Calculations on Cu2SnAs2 (I-42d) (on the lattice of Cu2GeAs2) with DFT-HSE06 yield a calculated bandgap of 0.00 eV.